First-principles data

MgCd4Se2Te3 (I-4m2, #119) by PET-MAD-S 1.6 (machine-learned potential) → formation energy -0.78 eV/atom
Ba2TiSnO6 (P4/mmm, #123), 4 GPa by HSE03 → computed smallest direct gap 4.208 eV
Ru3Si2 (P-6m2, #187) by AM05 → volume 14.5 Å³/atom
KSn2Cl5 (I4/mcm, #140), 1 GPa by DFT (r2SCAN) → hole mass (harmonic mean over directions) 1.248 m_e